Calculated properties

monoclinic PbSn2GeSi8 [Cm] by DFT-PBEsol => energy relative to the composition-weighted average of Sn3GeSi8 and Pb3GeSi8 in their Cm forms 0.591 meV atom⁻¹